Calculated properties

According to DFT (r2SCAN), a near-interface Ge dangling bond (three O neighbours) with an extra Cl, GeO2 on Ge(001) (d_int = 3.6 Å (in a-GeO2, from interface #2)) (remark: one site in one model; shallow levels aren't counted; a lower structure may be missing) has a most stable charge state over the full Ge bandgap of 0.00 e.